[r²SCAN] GaAlIn₄As₆(010) slab (Cm, #8), 6.3 Å film: surface energy γ = 0.66 J m-2
[PET-OMAD-S (machine-learned potential)] AgAu₂Pt₃(010) slab (Amm2, #38), 8.3 Å film: surface energy γ = 1.64 J m-2